- Al on Ga's site near the interface of amorphous Al2O3 on β-Ga2O3(-201), 0.5 Å into the β-Ga2O3 from interface 1: r²SCAN (remark: one site in one model; shallow levels aren't counted) stable charge across the gap of β-Ga2O3 0.00 e